With r2SCAN+rVV10, we obtain for the reaction Si-O + H2O → Si-OH + H-O of one molecule with one Si-O bond in OSG (SiCOH) with two methyl groups per three Si atoms (modeled as Si<sub>27</sub>C<sub>18</sub>O<sub>45</sub>H<sub>54</sub>) (one site selected for low final-state energy, d(Si–O) = 1.64 Å, ∠Si–O–Si = 140°, attacked Si with 3 O and 1 C neighbors, leaving O with 2 Si) (remark: the glass is a bond-switching model) a calculated HOMO–LUMO gap at Γ of the initial molecule-free cell of 6.12 eV, a calculated zone-center band gap of the supercell with the intact molecule next to the reaction site of 6.12 eV, a calculated Γ-point band gap of the cell at the transition state of 5.81 eV and a calculated zone-center band gap of the reacted supercell of 6.14 eV.

Calculations on Ni impurity in TaSi<sub>2</sub> (No. 180) (rich conditions defined by equilibrium with the elemental solids or by vacancy formation energies falling to zero, other intermetallic or compound phases disregarded) with optB86b-vdW on r2SCAN geometries (remark: the same calculation in r2SCAN missed its lab check; this route is in doubt) yield an equilibrium activation energy for diffusion by the Ta vacancy mechanism, relative to its most stable site (Ta-rich limit) of 10.43 eV and an equilibrium E<sub>a</sub> for Ta-vacancy-assisted diffusion from the ground-state site, Si-rich of 7.03 eV.

With r2SCAN+rVV10, we obtain for wurtzite Al0.75Sc0.25N with La on 16.7% of the cation sites ((0001) film at -3% biaxial strain, one quasi-random Al28Sc12La8N48 cell) a mean basal-plane Born effective charge of N (⊥ c) of -2.98 e and a mean Born dynamical charge of N along [0001] or [001] (c axis) of -3.09 e.

Calculations on an O atom (bonded to 3 In and 1 Ga at 2.01 to 2.35 Å) in amorphous InGaZnO4 (cooled at 3 K/ps) (defect-free, quenched sample 5) with r2SCAN (remark: such values missed their lab check; a learned potential made the glass) yield a NQCC C_Q for ¹⁷O of -2.22 MHz and an asymmetry parameter of the nuclear quadrupole interaction of 0.84.

Calculations on a Hf atom (bonded to 4 Br, and to 2 O of the surface) of intact adsorbed HfBr4 on amorphous SiO2 with 4.1 Si-CH3 per nm² (coverage 0.69 per nm²) with PBEsol ΔSCF on r2SCAN+rVV10 geometries (remark: its lab check passed, but had no case like this; one small patch, and a learned potential made the glass; its calibration, in a metal, may not carry over; less sure for a transition metal in a compound) yield a Hf 4f7/2 core-electron binding energy (CEBE) from the adsorbate-free substrate's vacuum level on a scale anchored to one measured line of 21.62 eV.

Calculations on an Ir<sub>i</sub> center in 4H-SiC (N↑ − N↓ equivalent to 0 μB at q = +3 and 1 μB at q = +2) with HSE06 (remark: one charge is never the lowest (negative U); such values missed their lab check) yield an emission bandwidth at 0 K for hole capture by a center of charge +2 of 0.43 eV.

Calculations on the reaction Si-CH3 + H2O → Si-OH + CH4 of one molecule with one Si-CH3 bond in hydrogenated amorphous SiCN with 39 atomic percent hydrogen (simulated as Si<sub>36</sub>N<sub>22</sub>C<sub>28</sub>H<sub>54</sub>) (averaged over 3 representative bonds) with rev-vdW-DF2 on r2SCAN+rVV10 geometries (remark: barely checked against measurements; the glass is a bond-switching model; probably about 0.2 eV too low, to judge by coupled cluster on molecules) yield a reaction barrier measured from the free molecule and the empty glass of 1.83 eV and a ΔE‡ relative to the molecule's lowest minimum beside the bond of 2.32 eV.

Calculations on gaseous TaCl3(NEtMe)⁻ (singlet, anion of: trichloro(ethylmethylamido)tantalum) with B2GP-PLYP-D3(BJ)//ωB97X-D3(BJ) (remark: a ground state's spin is unsure) yield a ΔE<sub>elec</sub>(triplet − singlet) of 0.08 eV.

Calculations on B_Ti defect at a depth of 0.6 Å in Si/Ti-terminated C54-TiSi<sub>2</sub>(131) (off-site relaxation of B, indices for a cell with a < b < c) with RPBE on rescaled rev-vdW-DF2 geometries (remark: the same calculation in rev-vdW-DF2 missed its lab check on pure metals; metastable, as a structure with a displaced host atom lies over 1 eV lower) yield a formation energy of substitutional B at the Ti site relative to BH<sub>3</sub>(g) − 3/2 H<sub>2</sub>(g) and Ti(s) of 2.81 eV.

With PBEsol + dilute-defect thermodynamics, we obtain for IrAl (No. 221) (0.2 at% Al above stoichiometry) (remark: the same calculation in r2SCAN missed its lab check on diffusion in compounds; pairs of vacancies form at almost no cost in this crystal) an effective activation energy for Al vacancy-mediated diffusion at 300 °C (formation + migration) of 2.66 eV, an effective activation energy for Ir vacancy-mediated diffusion at 300 °C (formation + migration) of 4.55 eV, an effective activation energy for diffusion via the Al antisite-vacancy pair at 300 °C (formation + migration) of 6.42 eV, an effective activation energy for diffusion via the Ir antisite-vacancy pair at 300 °C (formation + migration) of 5.07 eV and an apparent activation energy for interstitial-mediated diffusion at 300 °C, Ir interstitial, formation plus migration of 8.39 eV.

Calculations on monoclinic (P21/c) Hf<sub>0.5</sub>Zr<sub>0.5</sub>O<sub>2</sub> with La on 12.5% and Ge on 6.25% of cation sites and compensating vacancies on 3.12% of O sites (zero stress, one Hf<sub>13</sub>Zr<sub>13</sub>La<sub>4</sub>Ge<sub>2</sub>O<sub>62</sub> special quasirandom structure (SQS)) with r2SCAN+rVV10 (remark: not checked against measurements) yield a total energy relative to the ferroelectric orthorhombic phase (Pca21) of 14.9 meV per formula unit.

Calculations on a shorted capacitor of tetragonal (P4mm) BaTiO3 (001) between TiC(001) electrodes (17 cation planes thick, ending in TiO2, rock-salt TiC strained to fit the film, abrupt single-domain model, at the interface that the polarization points away from) with r2SCAN+rVV10 (remark: not checked against measurements; the electrode is strained by up to 8.2%) yield a number of film-to-electrode Ti–Ti contacts, normalised by interface area of 25.4 per nm², a shortest contact length between film Ti and electrode Ti atoms of 2.97 angstrom and a mean contact length d<sub>mean</sub> between the film's titanium and the electrode's titanium of 2.97 angstrom.

With HSE06 on r2SCAN geometries, we obtain for an O atom (bonded to 3 Ga at 1.88 to 1.90 Å) in amorphous Ga2O3 (defect-free, quenched sample 3) (remark: such values missed their lab check; a learned potential made the glass) a NQCC C_Q for ¹⁷O of 6.53 MHz.

With scalar-relativistic MP2, we obtain for an isolated pair of neutral S and I atoms (lowest electronic state found, relative to the separate atoms) (remark: not checked against measurements; less sure, as one determinant describes the pair poorly) an interatomic potential energy U(r) at r = 0.45 Å of 2061.5 eV.

With harmonic transition-state theory on RPBE//rev-vdW-DF2, we obtain for the reaction Mo((CH3)3CN)2(N(CH3)2)2* → Mo((CH3)3CN)(N(CH3)2)2* + (CH3)3CN* on Mo(110) precovered with 3.4 C2H5 per nm² (1.75 nm² cell) (remark: the layer rearranges into a higher form than its reference, and a lower one may exist; may be too fast, as any rise to the separated fragments isn't counted; the reactant is unbound in this method, so this means little) a log10 of the forward rate constant in s⁻¹ at 200 °C of 7.0, a log10 of the forward rate constant in s⁻¹ at 300 °C of 8.2 and a log10 of the forward rate constant in s⁻¹ at 400 °C of 9.0.

Calculations on a free-standing (110) slab of monoclinic (P21/c) HfO<sub>2</sub> with 8 cation layers (3 H<sub>2</sub>O adsorbed on each surface per 38 Å² cell) with r2SCAN+rVV10 (remark: the same calculation in HSE06 missed its lab check; sensitive to the arrangement of H; the k-mesh can miss a band edge) yield an IP (bulk VBM, average of both sides) of 6.12 eV.

Calculations on the gas-phase dissociation Nb(NtBu)H → Nb(NtBu) + H with PBE0-D3(BJ)//ωB97X-D3(BJ) (remark: not checked against measurements) yield a bond dissociation energy (BDE) at 0 K of 2.68 eV.

With rev-vdW-DF2, we obtain for NCH<sub>2</sub>CH<sub>2</sub>N* → NCH<sub>2</sub>CHN* + H* on Al/Ni-terminated NiAl(110) (remark: not checked against measurements) a ΔE<sub>r</sub> (each adsorbed species calculated separately) of 0.36 eV.

With LAK with a full core hole on r2SCAN geometries, we obtain for an O atom (neighbours Ga at 1.83 Å (which has 4 O), Ga at 1.84 Å (4 O), In at 2.21 Å (6 O)) in amorphous In-Ga-Zn oxide (In:Ga:Zn = 1:1:2) (defect-free, quenched sample 1, 1 eV broadening, energy scale calibrated to ZnO's measured peak) (remark: not checked against measurements; a learned potential made the glass) an O K-edge XAS peak cross-section (1st of 2 peaks) of 1.24 Mb and an absolute height of the 2nd of 2 peaks in the oxygen K-edge absorption spectrum of 0.61 Mb.

Calculations on a 5-atom molybdenum nucleus on clean WC(0001) (W-terminated) (most stable configuration found, no reaction with the surface) with r2SCAN+rVV10 (remark: this method missed its lab check) yield a per-atom dissociation energy of the supported cluster into isolated adatoms of 0.44 eV, a ΔE for detaching one adatom to infinite separation on the surface of 0.30 eV, a formation energy per atom with respect to bulk metal of 0.98 eV, an E<sub>bind</sub> per atom, free-atom reference (positive = stable) of 5.01 eV and a splitting energy into 3-atom + 2-atom adsorbed clusters of 1.17 eV.

Calculations on the gas-phase reaction SiCl(OH)3 → Si(OH)3 + Cl with ωB97M(2)//PBE0-D3(BJ) yield a bond dissociation enthalpy at 298 K of 495.7 kJ/mol.

Calculations on a self-supporting film (orientation (100), thickness 2.93 nm) of PtAl (No. 198) (24 atomic planes, Al/Pt-terminated top and bottom, each cut 0.92 Å above the next Al/Pt plane, 300 K, J ∥ higher-σ in-plane <100> axis) with PBEsol on rescaled r2SCAN geometries (remark: not checked against measurements) yield a ballistic conductance per width G/W at -0.2 eV relative to the Fermi level of 11.1 G₀/nm, a ballistic conductance per width G/W at -0.1 eV relative to the Fermi level of 8.05 G₀/nm, a ballistic conductance per width G/W at +0.1 eV relative to the Fermi level of 7.32 G₀/nm and a ballistic conductance per width G/W at +0.2 eV relative to the Fermi level of 8.23 G₀/nm.

With r2SCAN, we obtain for interstitial H in zinc-blende SiGe (F-43m) (an ordered alloy, net spin 1 μB at charge 0 and 0 μB at charge -1) (remark: one charge is never the lowest (negative U); depends on the cell's size; this method missed its lab check) a charge-state transition level (0/-1) referenced to the VBM of 0.04 eV and a charge-state transition level (0/-1) under the CBM of 0.73 eV.

Calculations on the anatase polymorph of TiO<sub>2</sub> with substitution of 1 Ti by Y and 1 O by F in every 8 formula units (minimum-energy configuration among those tried, stress σ = 0, SG Cm, ideal anatase axes a ≤ b) with r2SCAN+rVV10 (remark: this method missed its lab check; functionals give different space groups; the cell is polar, so this may be a frozen ferroelectric's response) yield a soft-mode frequency along the a axis of 138 cm^-1, a frequency of the soft mode polarized along b of 34 cm^-1, a soft TO mode frequency for E ∥ c of 262 cm^-1, a fraction of the a-axis ionic permittivity due to the soft mode of 0.14, a relative weight of the soft mode in the phonon part of the permittivity (E ∥ b) of 0.46 and a soft-mode fraction of the ionic dielectric constant along c of 0.11.

With HISS, we obtain for O vacancy decorated with 2 H atoms near the amorphous Al<sub>2</sub>O<sub>3</sub>/amorphous In<sub>3</sub>GaZn<sub>2</sub>O<sub>8</sub> interface (6.7 Å from interface 2 on the amorphous In<sub>3</sub>GaZn<sub>2</sub>O<sub>8</sub> side) (remark: one site in one model; the glass itself may hold the carrier; the passivant doesn't stay bonded at the defect; the defect moves or rebonds away from this site; an unsure charge correction; the same calculation in HSE06 missed its lab check) a trap energy E<sub>T</sub> − E<sub>V</sub> for the +4/+2 transition, with respect to the a-In<sub>3</sub>GaZn<sub>2</sub>O<sub>8</sub> valence band of 2.93 eV.

With harmonic transition-state theory on optB88-vdW//rev-vdW-DF2, we obtain for the reaction cyclo[CH(SiCl2)CHCHCHCH]* → cyclo[CH(SiCl)CHCHCHCH]* + Cl* on Si-terminated TiSi(210) (axes b < c < a) (remark: the same calculation in rev-vdW-DF2 missed its lab check on barriers) a log10 of the forward rate constant in s⁻¹ at 200 °C of 11.9, a log10 of the forward rate constant in s⁻¹ at 300 °C of 12.1, a log10 of the forward rate constant in s⁻¹ at 400 °C of 12.3 and a log10 of the reverse reaction rate per site in s⁻¹ at unit coverages and 300 °C of 11.1.

With ωB97M-V//ωB97X-D3(BJ), we obtain for cleavage of free SiF<sub>3</sub>(NiPr<sub>2</sub>)⁺ into SiF<sub>3</sub> and NiPr<sub>2</sub> with the charge remaining on SiF<sub>3</sub> (remark: not checked against measurements) a dissociation energy (T = 0 K) of 5.10 eV.

With PBEsol, we obtain for vacancy-compensated La-doped Hf<sub>0.5</sub>Zr<sub>0.5</sub>O<sub>2</sub> (monoclinic, P21/c) with 6.25% La on cation sites and 1.56% vacancies on O sites (in-plane cell vectors of the polar phase's (111) plane scaled by +1% biaxial strain, own orientation of lowest energy, one special quasi-random Hf<sub>15</sub>Zr<sub>15</sub>La<sub>2</sub>O<sub>63</sub> cell) (remark: not checked against measurements) an energy above the polar Pca2_1 film of 25.3 meV per formula unit.

With r2SCAN, we obtain for RuAl (Pm-3m) (in biaxial tension in (110), equal strains in the plane, free along its normal) (remark: run without spin, though a magnetic state lies lower at the highest stress; past the first instability in r2SCAN) a lowest normal-mode frequency of a small supercell at biaxial strain ε = 8% (centre-of-mass translations omitted, negative for an unstable mode) of -1.55 THz and a lowest normal-mode frequency of a small supercell at biaxial strain ε = 10% (centre-of-mass translations omitted, negative for an unstable mode) of -2.79 THz.

With r2SCAN, we obtain for a Br<sub>i</sub> center in Rh (No. 225) (lowest-energy site, Br coordinated by 6 Rh) a nearest Br–Rh separation of 2.25 angstrom and a d(Br–nearest ideal Rh site) of 1.90 angstrom.

With r2SCAN with semicore states, we obtain for an O atom (bonded to 2 In and 2 Ga at 1.84 to 2.41 Å) in amorphous In-Ga oxide (In:Ga = 3:1) (defect-free, quenched sample 4) (remark: such values missed their lab check; a learned potential made the glass) a NQCC C_Q for ¹⁷O of -3.36 MHz.

Calculations on the reaction O-H* + MoO2Cl2 → O-MoO2Cl* + HCl at a full inhibitor layer of butylamine (bound by BuNH2 + OH* → C4H10N* + H2O; 3.6 per nm²) on amorphous Al2O3 with 7.2 OH per nm² (1.11 nm² cell, gas at 10 Pa) with transition-state theory on optB88-vdW//r2SCAN+rVV10 (remark: not checked against measurements; an unconfirmed saddle; one patch of a glass that a learned potential made; the slab has a lower form; with estimated vibrations) yield an activation energy of the reaction from the adsorbed state, from the local Arrhenius slope at 400 °C of 0.69 eV, a log10 of the surface reaction rate constant relative to the adsorbed state, k in s⁻¹, T = 400 °C of 8.0, a log10 of the reverse rate constant in s⁻¹ at 400 °C of 11.7 and a log10 of the probability of reaction per gas-surface collision at 400 °C of -2.4.